Simulation summary

Task: estimate the r²SCAN+rVV10 result for the reaction [C6H4FN]H* + Ru(EtCp)2 → [C6H4FN]Ru(EtCp)* + EtCpH (Ru(EtCp)2 = bis(ethylcyclopentadienyl)ruthenium) at a full inhibitor layer of FC6H4NH2 (bound by FC6H4NH2 → C6H5NF* + ½ H2; 2.5 per nm²) on clean (0001) facet of Ru (cell footprint 1.57 nm²).
Answer: Bader charge on the reacting N atom in the transition state -1.22 e, Bader charge on the reacting H atom in the transition state 0.25 e, Bader charge on the reacting Ru atom in the transition state 0.82 e and Bader charge on the reacting C atom in the transition state -0.12 e

Task: estimate the transition-state theory on ωB97M-V//r²SCAN+rVV10 result for the reaction Mo(NMe2)3* + H2 → MoH(NMe2)2* + HNMe2 (with further changes of bonds) on hydroxylated monoclinic ZrO2(-111), with 4.5 bridging OH per nm², carrying the product of O-H* + Mo(NMe2)4 → O-Mo(NMe2)3* + HNMe2 (1.33 nm² slab cell, gas phase at 10 Pa) (remark: not checked against measurements; a barrierless path may exist; a bond of the adsorbed molecule is much longer than in the gas; a structure isn't fully relaxed; includes a rearrangement of the surface; other bonds change too; the precursor's own reaction is doubtful).
Answer: log10 of the site-normalised net rate (s⁻¹) at 150 °C, parallel reactions not considered -7.6, log10 of the site-normalised net rate (s⁻¹) at 250 °C, parallel reactions not considered -5.7, log10 of the site-normalised net rate (s⁻¹) at 350 °C, parallel reactions not considered -4.4 and log10 of the site-normalised net rate (s⁻¹) at 450 °C, parallel reactions not considered -3.5

Q: What does transition-state theory on optB88-vdW//r²SCAN+rVV10 give for the reaction [C6H6N]* + Ru(acac)2(CO)2 → [C6H6N]Ru(acac)2(CO)* + CO (Ru(acac)2(CO)2 = bis(acetylacetonato)dicarbonylruthenium) at a full inhibitor layer of aniline (bound by aniline → C6H6N* + ½ H2; 4.5 per nm²) on bare TiN(100) (1.78 nm² cell, gas at 10 Pa) (remark: not checked against measurements; from a constrained structure, not a true saddle; the final products' energy is unknown; with estimated vibrations)?
A: The log10 of the site-normalised net rate (s⁻¹) at 150 °C, parallel reactions not considered is -66.8, the log10 of the site-normalised net rate (s⁻¹) at 250 °C, parallel reactions not considered is -55.0 and the log10 of the site-normalised net rate (s⁻¹) at 350 °C, parallel reactions not considered is -47.0.

Task: estimate the rev-vdW-DF2//r²SCAN+rVV10 result for the reaction O-[C3H9Si]* + WOCl4 → O-WOCl3* + [C3H9Si]Cl at a full inhibitor layer of (dimethylamino)trimethylsilane (bound by SiMe3(NMe2) + H* → SiC3H9* + C2H7N; 2.7 per nm²), less one molecule per cell, on amorphous Al$_{2}$O$_{3}$ with 7.2 OH/nm² (cell footprint 1.11 nm²) (remark: not checked against measurements; one patch of a glass that a learned potential made; the slab has a lower form).
Answer: transition-state level, with the zero of energy at the separated reactants 0.16 eV, E$_{TS}$ − E$_{IS}$, with the adsorbed state as initial state (IS) 1.27 eV, ΔE$_{rxn}$ (separated reactants → adsorbed products) -1.20 eV and reaction energy from the separated reactants to the separated products -0.69 eV

Q: What does transition-state theory on optB88-vdW//r²SCAN+rVV10 give for hydridodimethylaluminium adsorbed on a full inhibitor layer of (dimethylamino)trimethylsilane (bound by SiMe3(NMe2) + H* → SiC3H9* + C2H7N; 2.8 per nm²) on amorphous SiO2 with 4.1 OH per nm² (1.45 nm² cell, gas at 10 Pa) (remark: not checked against measurements; one patch of a glass that a learned potential made; the slab has a lower form; with estimated vibrations)?
A: The log10 θ$_{mol}$,eq (fractional, non-reactive) at 250 °C is -7.9.

Task: estimate the transition-state theory on r²SCAN+rVV10 result for the reaction N-H* + NiCp2 → N-Ni(C5H5)* + CpH (NiCp2 = bis(cyclopentadienyl)nickel) on a-Si$_{3}$N$_{4}$ slab terminated by NH$_{2}$ (4.3 nm⁻²) and NH (4.3 nm⁻²) (1.16 nm² slab cell, gas phase at 10 Pa) (remark: this method missed its lab check on sticking probabilities; a lower path may exist; a spin crossing wasn't calculated; its edge-sharing tetrahedra may be unusually reactive; one patch of a glass that a learned potential made; the slab has a lower form).
Answer: log10 of the site-normalised net rate (s⁻¹) at 150 °C, parallel reactions not considered -10.9, log10 of the site-normalised net rate (s⁻¹) at 250 °C, parallel reactions not considered -9.2, log10 of the site-normalised net rate (s⁻¹) at 350 °C, parallel reactions not considered -8.1 and log10 of the site-normalised net rate (s⁻¹) at 450 °C, parallel reactions not considered -7.2

Task: estimate the transition-state theory on optB88-vdW//r²SCAN+rVV10 result for ZrCl4 adsorbed on a full inhibitor layer of butanethiol (bound by BuSH → C4H9S* + ½ H2; 6.1 per nm²) on clean (110) facet of W (1.48 nm² slab cell, gas phase at 10 Pa) (remark: not checked against measurements; with estimated vibrations).
Answer: log10 θ$_{mol}$,eq (fractional, non-reactive) at 250 °C -8.4

Task: estimate the transition-state theory on optB88-vdW//r²SCAN+rVV10 result for the reaction Ru(acac)2(CO)2 → Ru(acac)(CO)2* + acac* (Ru(acac)2(CO)2 = bis(acetylacetonato)dicarbonylruthenium) at a full inhibitor layer of aniline (bound by aniline → C6H6N* + ½ H2; 5.4 per nm²), less one molecule per cell, on bare Cu(111) (1.48 nm² cell, gas at 10 Pa) (remark: not checked against measurements; a higher saddle may lie on the way; a product has no bond to the surface, and might desorb; a surface atom is drawn up, over an unknown barrier; an unconfirmed saddle; the inhibitors move aside, over an unknown barrier; the product can fall back, so it assumes a further step that takes 1 s; with estimated vibrations).
Answer: log10 of the site-normalised net rate (s⁻¹) at 150 °C, parallel reactions not considered -26.2, log10 of the site-normalised net rate (s⁻¹) at 250 °C, parallel reactions not considered -23.9 and log10 of the site-normalised net rate (s⁻¹) at 350 °C, parallel reactions not considered -22.3

Q: What does RPBE//r²SCAN+rVV10 give for the reaction MoCl5 → MoCl4* + Cl* on Co(0001), with a full layer of H in fcc hollows (0.84 nm² cell) (remark: r2SCAN+rVV10 missed its lab check on barriers; a structure isn't fully relaxed; the adsorbed molecule has a nearly broken bond; the saddle may be that of another motion)?
A: The E$_{TS}$ − E$_{IS}$, with the adsorbed state as initial state (IS) is 0.24 eV.

Task: estimate the transition-state theory on HSE06-D3(BJ)//r²SCAN+rVV10 result for H2 adsorbed on amorphous WO3 with 4.1 OH per nm² (a model of tungsten's native oxide), carrying the product of MoF6 → MoF5* + F* (1.46 nm² slab cell, gas phase at 10 Pa) (remark: not checked against measurements; one patch of a glass that a learned potential made; the precursor's own reaction is doubtful).
Answer: log10 θ$_{mol}$,eq (fractional, non-reactive) at 250 °C -7.8

Task: estimate the r²SCAN+rVV10 result for the reaction Co(C5H5)* + H2 → CoH* + CpH on Cu2O(100) with 5.6 bridging OH per nm² (a model of copper's native oxide), carrying the product of O-H* + CoCp2 → O-Co(C5H5)* + CpH (1.43 nm² cell) (remark: not checked against measurements; the precursor's own reaction is doubtful).
Answer: ΔE$_{rxn}$ (separated reactants → adsorbed products) 0.16 eV

Q: What does transition-state theory on rev-vdW-DF2//r²SCAN+rVV10 give for the reaction Si-H* + RuO4 → Si-(RuO4·H)* on Si(110), with one H on each top Si atom (1.25 nm² cell, gas at 10 Pa) (remark: this method missed its lab check on sticking probabilities; a lower path may exist; a lower, reacted state exists; an electron probably moves on adsorption)?
A: The log10 of the site-normalised net rate (s⁻¹) at 150 °C, parallel reactions not considered is 2.8, the log10 of the site-normalised net rate (s⁻¹) at 250 °C, parallel reactions not considered is 2.5, the log10 of the site-normalised net rate (s⁻¹) at 350 °C, parallel reactions not considered is 2.3 and the log10 of the site-normalised net rate (s⁻¹) at 450 °C, parallel reactions not considered is 2.2.